DFT-LDA predicts that Pb2MgZnS4 [Pm] (on the lattice of Pb2MgZnSe4) (remark: doubtful: a control may not isolate what it is meant to, or may not be quite as described) has a hole conductivity effective mass (directional harmonic mean) of 1.256 mₑ. DFT (PBEsol) gives PbSnLa4O10 [P2/m] (+4.5% strain applied along the [010] axis) a hole conductivity effective mass (directional harmonic mean) of 1.851 mₑ, an E(ε) − E(0) of 17.76 meV atom⁻¹ and a tension-positive uniaxial stress of 9.192 GPa. DFT (PBEsol) gives CaHfN2O8 [P-3] (remark: doubtful) a hole conductivity effective mass (directional harmonic mean) of 1.739 mₑ. r2SCAN meta-GGA predicts that IrCoV2Si2 [P-4m2] (lattice parameters set to Nb2CoIrSi2 values) has a hole conductivity effective mass (directional harmonic mean) of 0.657 mₑ. r2SCAN meta-GGA predicts that ZnSrO2 [R-3m] ((10-10) in-plane biaxial strain of +2%) has a hole conductivity effective mass (directional harmonic mean) of 1.406 mₑ, an E(ε) − E(0) of 6.300 meV atom⁻¹ and an average in-plane stress (tensile positive) of 2.760 GPa. DFT (PBEsol) predicts that ZrAl2BaO6 [R32] has a hole conductivity effective mass (directional harmonic mean) of 1.028 mₑ. rVV10 predicts that C3H5AuClN [P21/m] (at 2 GPa) (remark: doubtful: two programs disagree under rVV10) has a hole conductivity effective mass (directional harmonic mean) of 2.940 mₑ. r2SCAN+D3(BJ) predicts that C12H4F4Cl2O2 [P-1] has a hole conductivity effective mass (directional harmonic mean) of 2.222 mₑ, a shear modulus (VRH average) of 3.55 GPa, a modulus of elasticity (Hill average) of 9.59 GPa and a Hill-averaged Poisson ratio of 0.349. rev-vdW-DF2 gives Pb4S3Se [Amm2] (remark: doubtful) a hole conductivity effective mass (directional harmonic mean) of 0.295 mₑ. rVV10 predicts that ZrHf4S5Se5 [P3m1] (remark: doubtful: the gap is so narrow that the bands may be inverted) has a hole conductivity effective mass (directional harmonic mean) of 0.268 mₑ. TPSS predicts that K3Cl2Br [P-3m1] (remark: doubtful) has a hole conductivity effective mass (directional harmonic mean) of 2.108 mₑ. vdW-DF-cx predicts that LaFI2 [R3m] has a hole conductivity effective mass (directional harmonic mean) of 0.716 mₑ, a shear modulus (VRH average) of 14.30 GPa, a modulus of elasticity (Hill average) of 36.17 GPa, a stiffness matrix element C11 of 74.46 GPa and a stiffness matrix element C12 of 30.14 GPa.